First-principles data

Compound & Theory & Remark & Activation barrier from the adsorbed reactant [eV] \\
\hline
decomposition of adsorbed SiHBr2 to adsorbed SiHBr and adsorbed Br on silicon-terminated HfSi(210) (indexed with b < c < a) & rev-vdW-DF2 & this method missed its lab check & 0.07 \\